We ran r2SCAN+U on Cr8O21 [P-1] and found that its electron effective mass at 8° from the b axis is 10 m_0 and its effective mass of electrons at an angle of 14° to the normal of the ab plane is 42 m_0.
When AcZnAsO [P4/nmm] is calculated with r2SCAN, the conduction-band effective mass parallel to the ab plane is 0.17 m_0 and the c-axis electron effective mass is 1.6 m_0.
When FeTi3Sb2(PO4)6 [R3] is calculated with r2SCAN+U, the c-axis electron effective mass is 41 m_0.
When WO3 [P21/c] is calculated with r2SCAN, the c-axis electron effective mass is 0.26 m_0 and the electron mass parallel to the b-axis is 0.34 m_0.
When C4H15N5O5S [P-1] is calculated with r2SCAN+rVV10, the electron effective mass at 17° from the b axis is 4.6 m_0 and the effective mass of electrons at an angle of 19° to the normal of the ab plane is 13 m_0.
When valentinite (Sb2O3) is calculated with r2SCAN, the electron effective mass along a is 0.54 m_0, the electron mass parallel to the b-axis is 0.55 m_0 and the c-axis electron effective mass is 0.65 m_0.
When YBiO2I2 [P4mm] is calculated with r2SCAN+rVV10, the conduction-band effective mass parallel to the ab plane is 0.22 m_0 and the c-axis electron effective mass is 0.60 m_0.
We ran r2SCAN on YAlO3 [R-3c] and found that its conduction-band effective mass parallel to the ab plane is 1.3 m_0 and its c-axis electron effective mass is 1.2 m_0.
We ran r2SCAN on Ca3Ag2F8 [P2/m] and found that its electron mass parallel to the b-axis is 0.79 m_0, its electron effective mass along a is 0.84 m_0 and its effective mass of electrons along the ab-plane normal is 3.2 m_0.
We ran r2SCAN+U+rVV10 on LiTl2TiCl6 [C2/m] and found that its electron mass parallel to the b-axis is 2.8 m_0, its effective mass of electrons at an angle of 2° to the crystallographic a axis is 24 m_0 and its effective mass of electrons at an angle of 2° to the normal of the ab plane is 27 m_0.
When KNa2CrO4 [I222] is calculated with r2SCAN+U, the electron mass parallel to the b-axis is 2.7 m_0, the electron effective mass along a is 4.7 m_0 and the c-axis electron effective mass is 14 m_0.
When C4H9NO [P21/c] is calculated with r2SCAN+rVV10, the m_e* at 15° from the (100) plane normal is 1.9 m_0, the electron mass 15° off the c-axis is 5.0 m_0 and the electron mass parallel to the b-axis is 5.3 m_0.
When Rb3Dy2TmO6 [C2/m] is calculated with r2SCAN, the electron mass parallel to the b-axis is 0.55 m_0, the electron effective mass along a is 0.55 m_0 and the effective mass of electrons along the ab-plane normal is 0.64 m_0.
When C6H5N3O4 [P-1] is calculated with r2SCAN+rVV10, the electron effective mass along an axis tilted 25 degrees from [1−11] is 9.1 m_0, the electron effective mass along an axis tilted 14 degrees from [10−1] is 15 m_0 and the electron effective mass at 8° from the b axis is 21 m_0.
We ran r2SCAN+rVV10 on Rb2ZrAs2S6 [P-3] and found that its conduction-band effective mass parallel to the ab plane is 2.2 m_0 and its c-axis electron effective mass is 2.4 m_0.
When Ba2In2Se5 [Pbca] is calculated with r2SCAN+rVV10, the electron effective mass along a is 0.27 m_0, the electron mass parallel to the b-axis is 0.29 m_0 and the c-axis electron effective mass is 0.34 m_0.